{"compound": "gallium(III) phosphide", "space_group": "F-43m", "system": "substitutional S on the P site at the P core of a Lomer dislocation, Burgers vector 1/2⟨110⟩, line along ⟨110⟩, glide plane (001), core structure: 5/7 ring, one defect per 15.4 Å of line", "method": "HSE06 on r2SCAN geometries", "remark": "not checked against measurements; the crystal between the cell's cores is strongly sheared", "most stable charge state at the dislocation core with the Fermi level at mid-gap [e]": 1, "equilibrium charge state q in the bulk for E_F = E_VBM + E_g/2 [e]": 1}